First-principles data

film of BaZnF<sub>4</sub>(010) on tetragonal PbTiO<sub>3</sub>(100)
functional: r2SCAN+rVV10 with HSE06 band edges
valence offset (film less substrate): -3.12 eV
conduction offset (film less substrate): 1.19 eV